First-principles data

## Nb4InC2Se (P-6m2)
DFT (PBEsol) results
remark: without LO-TO splitting
highest Γ-point phonon frequency: 649 cm-1

## ScInAl2N4 (I-4)
DFT (PBEsol) results
electron effective mass m*: 0.31 m0

## Sn5Ge4C3 (Cm)
DFT (PBEsol) results
frequency of the lowest Γ-point optical mode (negative values denote imaginary frequencies): 25.85 cm-1

## tetragonal Zr4AlGa (I422, #97)
DFT (PBEsol) results
density of states within about 0.2 eV of the Fermi energy: 1.052 states/eV per atom
isotropic shear modulus μ (Hill approximation): 48.61 GPa
E_Hill: 127.1 GPa
C11: 150.0 GPa
C12: 88.45 GPa
C13: 91.93 GPa

## GaAl2PAs2 (I-4m2)
GFN1-xTB (tight binding) results
remark: without LO-TO splitting
highest Γ-point phonon frequency: 390 cm-1

## MgTiIrGa (F-43m)
DD-r²SCANH results
computed band gap: 1.49 eV

## monoclinic Ag2Al2STeSe2 (C2, #5), +1% biaxial strain in (001), no Poisson relaxation
DFT (PBEsol) results
frequency of the lowest Γ-point optical mode (negative values denote imaginary frequencies): 29.78 cm-1

## monoclinic Ba4PN (P2/m, #10)
MACE-MPA-0 (machine-learned potential) results
heat of formation: -0.58 eV atom⁻¹